Calculated properties

GGA-PBEsol gives orthorhombic NiCu₃Ru₅ in Imm2, #44 a density of states within about 0.4 eV of the Fermi energy of 0.944 states/eV per atom and a ΔH_mix relative to NiCu₈ (I4/mmm) and NiRu₈ (I4/mmm) of 121.1 meV/atom.
r²SCAN gives a (010) slab of monoclinic MoIr₅ in C2/m, #12 (5.8 Å film) a surface energy per unit area of 3.34 J/m2.
HSE06 predicts that Te substituting for I in Rb3OI in Pm-3m (1 in 7) has a calculated widest gap in the density of states around E_F of 1.695 eV, a calculated HOMO-LUMO energy gap ΔE_HL of 0.169 eV, a total magnetic moment per cell of 1 μ_B and a maximum spin magnetic moment on a single atom of 0.525 μ_B.
r²SCAN predicts that rhombohedral CaPuO₄ in R3̄m, #166 (remark: doubtful) has a density of states within about 0.2 eV of the Fermi energy of 0.521 states/eV per atom and a degree of spin polarisation around E_F of 100 %.